francium calcium telluride Fr$_2$CaTe$_2$ (space group Ibam, no. 72)
functional: PET-MAD-S 1.6 (machine-learned potential)
Voigt–Reuss–Hill shear modulus: 4.89 GPa
VRH Young's modulus: 13.09 GPa
Poisson's ratio (Hill): 0.337
longitudinal acoustic velocity (polycrystalline average): 2.033 km/s
v$_t$ (polycrystal): 1.007 km/s
Debye characteristic temperature from elastic data: 90.73 K

InGa$_3$BSb$_5$ (space group R3m, no. 160)
functional: PET-OMat-S (machine-learned potential)
Voigt–Reuss–Hill shear modulus: 24.67 GPa
VRH Young's modulus: 63.05 GPa
elastic stiffness constant C$_{11}$: 79.88 GPa
elastic stiffness constant C$_{12}$: 30.06 GPa
elastic stiffness constant C$_{13}$: 26.80 GPa
elastic stiffness constant C$_{33}$: 100.0 GPa

potassium zirconium fluoride (K$_2$ZrF$_6$) (space group P$\bar{3}$1m, no. 162)
functional: PBEsol
Voigt–Reuss–Hill shear modulus: 13.57 GPa
VRH Young's modulus: 35.59 GPa
elastic stiffness constant C$_{11}$: 48.38 GPa
elastic stiffness constant C$_{12}$: 23.55 GPa
elastic stiffness constant C$_{13}$: 24.80 GPa

barium indium selenide BaIn$_2$Se$_4$ (space group I422, no. 97)
functional: MACE-MPA-0 (machine-learned potential)
Voigt–Reuss–Hill shear modulus: 12.12 GPa
VRH Young's modulus: 30.68 GPa
elastic stiffness constant C$_{11}$: 32.21 GPa
elastic stiffness constant C$_{12}$: 13.29 GPa
elastic stiffness constant C$_{13}$: 11.92 GPa
elastic stiffness constant C$_{33}$: 66.42 GPa